Calculated properties

La2 Sb1(100) surface (I4/mmm, tetragonal), slab thickness = 4.6 Å; DFT (PBEsol); surface formation energy 0.92 J m-2
Nb5 Ta4(10-10) surface (P-3m1, trigonal), slab thickness = 8.0 Å; PET-OMat-S (machine-learned potential); surface formation energy 2.23 J m-2
Cr1 V4 W3(110) surface (P4/mmm, tetragonal), slab thickness = 8.5 Å; SevenNet-l3i5 (machine-learned potential); surface formation energy 3.17 J m-2
zirconium monosulfide(100) surface (P4/nmm, tetragonal), slab thickness = 16.1 Å; rev-vdW-DF2 (remark: doubtful: it includes the strain energy of another functional's geometry); surface formation energy 1.44 J m-2
Au1 Ge1 P2(110) surface (I-42d, tetragonal), slab thickness = 5.9 Å; PET-OMat-S (machine-learned potential); surface formation energy 0.61 J m-2
Co3 Fe4 Pd1(100) surface (I4/mmm, tetragonal), slab thickness = 5.8 Å; PET-OMat-S (machine-learned potential); surface formation energy 2.13 J m-2
C2 Ga1 Se1 Ti4(11-20) surface (P-6m2, hexagonal), slab thickness = 7.8 Å; r2SCAN meta-GGA; surface formation energy 2.13 J m-2
calcium zirconate(010) surface (Cmcm, orthorhombic), slab thickness = 10.3 Å; r2SCAN meta-GGA; surface formation energy 1.70 J m-2